Simulation summary

* Ce3Tl in Pm-3m: r²SCAN net magnetic moment μ 1.23 μB per atom
* Na2LiCrH6 in Fm-3m: r2SCAN with spin–orbit coupling magnetic anisotropy energy density 0.0084 MJ/m³, magnetocrystalline energy 0.0051 meV per magnetic atom
* CuInGeSe4 in I-4: r2SCAN+rVV10 rms displacement of Cu along c at 298 K 0.125 angstrom, u_rms,⊥c(Cu, 298 K) 0.137 angstrom, rms displacement of In along c at 298 K 0.117 angstrom, u_rms,⊥c(In, 298 K) 0.110 angstrom, rms displacement of Ge along c at 298 K 0.094 angstrom, u_rms,⊥c(Ge, 298 K) 0.110 angstrom
* RbMnH2Cl8 in P-1: r2SCAN+U+rVV10 electron effective mass at 3° from the a axis 0.59 m0, m_e* at 8° from b 8.2 m0